a-TiO$_{2}$ slab with 4.1 surface OH per nm², MoO2Cl2 adsorbed on a full inhibitor layer of bis(dimethylamino)dimethylsilane (bound by SiMe2(NMe2)2 + H* → SiC4H12N* + C2H7N; 2.0 per nm²), 1.46 nm² surface unit cell, gas-phase pressure of 10 Pa / transition-state theory on rev-vdW-DF2//r2SCAN+rVV10 (remark: not checked against measurements; one patch of a glass that a learned potential made; with estimated vibrations) / log10 of the equilibrium fractional coverage by the intact molecule, ignoring reactions (400 °C): -6.3
amorphous In-Ga-Zn oxide (In:Ga:Zn = 2:1:2), H atom (neighbours Ga at 1.60 Å (which has 3 O), Ga at 2.12 Å (4 O); nearest O at 2.48 and 2.58 Å) at interstitial H (charge -1; as H on metal; nearest metals Ga at 1.6 Å, Ga at 2.1 Å, Zn at 2.9 Å, Ga at 3.2 Å and Ga at 3.2 Å) / r²SCAN (remark: such values missed their lab check, which had only other elements; a learned potential made the glass; usually not the lowest form at this charge) / quadrupole coupling C_Q of ²H: 0.077 MHz / field-gradient asymmetry η: 0.07
amorphous SiO2 with 4.1 OH per nm², N atom (in C11H24N3Zr; bonded to H, 2 C and Zr; donating an H bond to O) of reacted ZrCp(NMe2)3 (turned into C11H24N3Zr (with H from the slab, on O)), coverage 0.69 per nm² / r2SCAN on r2SCAN+rVV10 geometries (remark: one small patch, and a learned potential made the glass; the surface is metastable, as it has a lower form; other products may be lower) / Bader charge of N (ground state): -1.19 e / Bader charge of N (with the core hole, counting its charge): -1.21 e / adsorbate's gain of Bader electrons with the core hole (which overstates the charge transfer): 0.05
single Pd atom on unsupported 1H-phase WSe$_{2}$ monolayer with a pore left by removing one W and its full shell of six Se / RPBE on r2SCAN+rVV10 geometries (remark: not checked against measurements; the empty opening is metastable; leaving the opening costs more; this method shows no barrier at that structure) / barrier to pass through the sheet from where it lands: -0.01 eV
slab model of the orthorhombic Pca21 Hf$_{0.5}$Zr$_{0.5}$O$_{2}$ (111) surface (free-standing, 3 cation layers), c as the polar axis, Hf layers alternating with Zr layers, 45 Å² surface cell with 1 H⁺ bound to the negative side and 1 OH⁻ to the positive side / r2SCAN+rVV10 (remark: not checked against measurements) / spacing between cation layers 1 and 2 (counted from the polarization's positive face): 2.966 Å / spacing between cation layers 2 and 3 (counted from the polarization's positive face): 2.933 Å
m-hafnium(IV) oxide, cobalt interstitial (Co$_{i}$), spin state with total moment 1 μB for defect charge +2 and 2 μB for defect charge +1 / HISS + one-dimensional multiphonon theory with HSE06 coupling (remark: a lower electronic state was found; other routes probably dominate; such values missed their lab check badly, and real capture can be far faster) / direct multiphonon capture cross-section at 300 K (electron capture at charge +2): 3.2e-22 cm²
Y-doped wurtzite Ga$_{0.75}$Sc$_{0.25}$N with Y on 4.17% of cation sites, no applied stress, one SQS realization with cell contents Ga$_{34}$Sc$_{12}$Y$_{2}$N$_{48}$ / r²SCAN (remark: the same calculation in r2SCAN+rVV10 missed its lab check) / optical permittivity perpendicular to c: 5.75 / optical permittivity along c: 5.86
bare Cu(100), ordered monolayer of the thiol C11H24OS (R-SH → RS* + ½ H2, R = 11-hydroxyundecyl), 3.94 molecules per nm², 1 per cell / rev-vdW-DF2 (remark: this kind of calculation missed its lab check; without the metal adatoms that real thiolates bind) / monolayer thickness (from the uncoated surface's top atom to the molecules', not counting H): 11.8 Å
amorphous indium zinc oxide with an atomic In:Zn ratio of 1:1, In atom (bonded to 5 O; 3.94 Å from the defect) at an O vacancy (charge 0; the missing O was bonded to 1 In and 3 Zn; nearest metals Zn at 1.4 Å, Zn at 1.8 Å, Zn at 1.9 Å, In at 2.3 Å and Zn at 3.0 Å) / r²SCAN (remark: such values missed their lab check, which had only other elements; a learned potential made the glass) / quadrupole coupling C_Q of ¹¹⁵In: 149 MHz / field-gradient asymmetry η: 0.72
amorphous In-Ga-Zn-O (In:Ga:Zn = 3:1:2), Ga atom (neighbours O at 1.83, 1.84 and 1.85 Å; H at 1.60 Å; nearest metal Ga at 3.10 Å; 1.6 Å from the defect) at an O vacancy holding two H (charge +2; as one H on metal and a hydroxyl; the missing O was bonded to 2 In and 1 Ga; nearest metals Ga at 1.8 Å, In at 2.2 Å, In at 2.4 Å, Ga at 3.4 Å and Zn at 3.5 Å) / HSE06 ΔSCF on r2SCAN geometries (remark: not checked against measurements; a learned potential made the glass; without the cell's charged background, about 0.2 eV higher per unit of positive charge) / core-level Ga 2p binding-energy shift (relative to its element's mean in the defect-free film): 0.51 eV
the gas-phase dissociation RhI(CO)2 → Rh(CO)2 + I / ωB97M-V//ωB97X-D3(BJ) (remark: not checked against measurements) / bond dissociation energy at 0 K: 2.53 eV
gas-phase reaction Hf(NMe2)(OMe)3 → Hf(OMe)3 + NMe2 / ωB97M-V//PBE0-D3(BJ) (remark: not checked against measurements) / bond dissociation enthalpy at 298 K: 372.9 kJ/mol / Gibbs energy of reaction at 298 K and 1 bar: 313 kJ/mol / Gibbs energy of reaction at 500 K and 1 bar: 271 kJ/mol / Gibbs energy of reaction at 700 K and 1 bar: 228 kJ/mol
the reaction SiI2N(C(CH3)(NCH3))(CH3)* → SiIN(C(CH3)(NCH3))(CH3)* + I* on Si-terminated NiSi2(111) / harmonic transition-state theory on optB88-vdW//rev-vdW-DF2 (remark: the same calculation in rev-vdW-DF2 missed its lab check on barriers; no saddle was found on the path) / log10 of the forward rate constant in s⁻¹ (200 °C): 12.9 / log10 of the forward rate constant in s⁻¹ (300 °C): 13.0 / log10 of the forward rate constant in s⁻¹ (400 °C): 13.1 / log10 of the backward rate constant in s⁻¹ (300 °C, per site at unit coverages): 9.4
amorphous In-Ga-Zn-O (In:Ga:Zn = 1:3:6), In atom (bonded to 5 O; 2.73 Å from the defect) at interstitial H (charge -1; as H on metal; nearest metals Zn at 1.7 Å, In at 1.8 Å, In at 2.7 Å, Zn at 3.3 Å and In at 3.4 Å) / r²SCAN (remark: not checked against measurements; a learned potential made the glass; usually not the lowest form at this charge; without the cell's charged background, about 0.2 eV higher per unit of positive charge; with the core hole its sign may differ) / initial-state In 1s binding-energy shift (relative to its element's mean in the defect-free film): -0.28 eV / initial-state In 1s binding-energy shift (relative to the same atom without the defect): -0.22 eV
CuPtAsS$_{2}$ (Cmc2$_{1}$, No. 36), relaxed using the r2SCAN functional, a the shortest axis and b the longest / r2SCAN + Boltzmann transport with a constant mean free path (remark: this method missed its lab check; its Fermi surface is small, so slight doping could change this greatly; it has a gap, or nearly one, in some functional, so may be no metal) / apparent carrier density from the size of the mean Hall coefficient at 295 K: 0.0230 ×10²² cm⁻³ / Hall mobility at 295 K per nm of mean free path: 6.73 cm²/(V s)
amorphous In-Ga oxide (In:Ga = 1:1), O atom (bonded to 2 In and 1 Ga; 3.80 Å from the defect) at interstitial H (charge -1; as H on metal; nearest metals Ga at 1.6 Å, Ga at 2.0 Å, Ga at 2.8 Å, In at 3.2 Å and In at 3.2 Å) / LAK on r2SCAN geometries (remark: such values missed their lab check; a learned potential made the glass; usually not the lowest form at this charge) / quadrupole coupling C_Q of ¹⁷O: 4.68 MHz